AuCu4Sc (111) surface in No. 216; r2SCAN meta-GGA; specific surface energy 1.60 J m-2
Be8Ge7P16Ti (112) surface in No. 81; r2SCAN meta-GGA; specific surface energy 1.15 J m-2
Nd2Ni2Sn (112) surface in No. 71, NM calculation; r2SCAN meta-GGA; specific surface energy 1.00 J m-2
Sc2Ge2O7 in P41212, (102) surface; r2SCAN meta-GGA; specific surface energy 1.25 J m-2
As2P2S7 (101) surface in No. 14; r²SCAN+rVV10; specific surface energy 0.20 J m-2
TiVO4 in C2/m, (20-1) surface; r²SCAN+U+rVV10; specific surface energy 0.98 J m-2
Ti2GaO in P63/mmc, (10-12) surface; r2SCAN meta-GGA; specific surface energy 1.58 J m-2
InMg3Te12Zn8 (1-10) surface in No. 1; r2SCAN meta-GGA; specific surface energy 0.28 J m-2
F6TiTl2 (10-12) surface in No. 164; DFT (PBEsol); specific surface energy 0.12 J m-2
NbO4Rb3 (221) surface in No. 198; r2SCAN meta-GGA (remark: perhaps lowered by a distortion); specific surface energy 0.30 J m-2
Zn2GaGeSiAs5 in C2221, (101) surface; r²SCAN+rVV10; specific surface energy 0.87 J m-2
Ba23ZnSb8(BO3)8 in P3m1, (10-11) surface; r2SCAN meta-GGA (remark: may be polar); specific surface energy 0.65 J m-2
ZrAs2 in Pnma, (001) surface; r2SCAN meta-GGA (remark: perhaps lowered by a distortion); specific surface energy 1.06 J m-2
AgBi2O6P (100) surface in No. 33; r²SCAN+rVV10; specific surface energy 0.66 J m-2
Se16Ti2V9 (010) surface in No. 2; DFT (PBEsol); specific surface energy 0.77 J m-2
Bi11CaCu12GdS36Sr11 (11-1) surface in No. 6; r2SCAN meta-GGA (remark: perhaps lowered by a distortion); specific surface energy 0.47 J m-2
VMnP in P4/nmm, (001) surface; r²SCAN+rVV10; specific surface energy 2.06 J m-2
Na3OSb (101) surface in No. 4; r²SCAN+rVV10; specific surface energy 0.55 J m-2
Mo3Zn in Pm-3n, (321) surface; r2SCAN meta-GGA; specific surface energy 2.90 J m-2
Li4Mg4Yb (301) surface in No. 139; r2SCAN meta-GGA; specific surface energy 0.65 J m-2
Co2ZnGa4Ge in P-1, (-111) surface, no spin; r²SCAN+rVV10; specific surface energy 1.26 J m-2
Ni2TiZr2 (130) surface in No. 58, NM calculation; r2SCAN meta-GGA; specific surface energy 2.03 J m-2
SrLaPSe in P4/mmm, (001) surface; r2SCAN meta-GGA; specific surface energy 0.51 J m-2
Ac2O7Te2 (331) surface in No. 227; r2SCAN meta-GGA (remark: perhaps lowered by a distortion); specific surface energy 0.23 J m-2